compound; system; method; remark; vertical absorption energy for exciting a valence band electron to the defect at charge +6 [eV]
monoclinic HfO₂; P substituting for O (PO), 3-fold Hf-coordinated O site, mean distance 2.08 Å, total magnetic moment 1 μB for q = +6 and 0 μB for q = +5, metastable configuration for q = +5; HISS; "it has rearranged away from the named sites; one charge is never the lowest (negative U); an unsure charge correction; the host also self-traps holes; such values missed their lab check"; 4.34